Computed values

a-InGaZnO (In:Ga:Zn = 2:3:1), O atom (bonded to 1 In, 1 Ga and 1 Zn; 3.06 Å from the defect) at an O vacancy (charge 0; the missing O was bonded to 2 In, 1 Ga and 1 Zn; nearest metals In at 1.9 Å, Ga at 2.2 Å, Zn at 2.4 Å, In at 2.8 Å and Ga at 3.5 Å) / r²SCAN (remark: not checked against measurements; a learned potential made the glass; with the core hole its sign may differ) / initial-state O 1s binding-energy shift (relative to its element's mean in the defect-free film): -0.84 eV / initial-state O 1s binding-energy shift (relative to the same atom without the defect): 0.16 eV
a-InGaO (In:Ga = 1:5), O atom (bonded to 2 In and 1 Ga; 2.89 Å from the defect) at an O vacancy holding one H (charge -1; as H on metal; the missing O was bonded to 1 In and 2 Ga; nearest metals Ga at 1.8 Å, In at 2.1 Å, Ga at 2.1 Å, Ga at 3.4 Å and Ga at 3.6 Å) / r²SCAN (remark: not checked against measurements; a learned potential made the glass; metals trap two of the electrons, and in HSE06 such forms are almost never as stable as charge +1; without the cell's charged background, about 0.2 eV higher per unit of positive charge; with the core hole its sign may differ) / initial-state O 1s binding-energy shift (relative to its element's mean in the defect-free film): -0.47 eV / initial-state O 1s binding-energy shift (relative to the same atom without the defect): -0.17 eV
a-InGaZnO (In:Ga:Zn = 1:2:1), O atom (bonded to 1 In, 1 Ga and 1 Zn; 3.82 Å from the defect) at interstitial H (charge +1; as a hydroxyl; nearest metals Zn at 2.3 Å, In at 2.4 Å, Ga at 2.6 Å, In at 2.6 Å and Ga at 2.8 Å) / r²SCAN (remark: not checked against measurements; a learned potential made the glass; without the cell's charged background, about 0.2 eV higher per unit of positive charge; with the core hole its sign may differ) / initial-state O 1s binding-energy shift (relative to its element's mean in the defect-free film): -0.04 eV / initial-state O 1s binding-energy shift (relative to the same atom without the defect): -0.03 eV
amorphous In-Zn oxide (In:Zn = 2:1), O atom (bonded to 1 In and 2 Zn; 2.63 Å from the defect) at interstitial H (charge -1; as a hydroxyl; nearest metals Zn at 2.3 Å, Zn at 2.4 Å, Zn at 2.7 Å, In at 2.7 Å and In at 3.0 Å) / r²SCAN (remark: not checked against measurements; a learned potential made the glass; it may ionize in a larger cell; metals trap two of the electrons, and in HSE06 such forms are almost never as stable as charge +1; without the cell's charged background, about 0.2 eV higher per unit of positive charge; with the core hole its sign may differ) / initial-state O 1s binding-energy shift (relative to its element's mean in the defect-free film): -0.33 eV / initial-state O 1s binding-energy shift (relative to the same atom without the defect): 0.43 eV